DFT results

Task: estimate the r2SCAN result for the calcium lanthanum tantalum oxide Ca₂LaTaO₆ (No. 7).
Answer: electron hopping barrier 0.29 eV